Simulation summary

Within HSE06, ScRhNi2 in P4/mmm (on the lattice of ScRhPt2) (remark: without LO-TO splitting) is found to have a top zone-centre optical mode of 205 cm-1.